First-principles data

Crystal  Symmetry  Case  Method  Result
2H-Si0.5Ge0.5  -  shear strain of +2.4% between the [11-20] and [0001] directions  DFT (PBEsol)  softest optical mode frequency at q = 0 (negative if unstable) 65.99 cm-1
ordered AlP0.75As0.25  P-4m2  uniaxial [100] strain of -1.6%  OFR2  theoretical band gap E_g 1.3 eV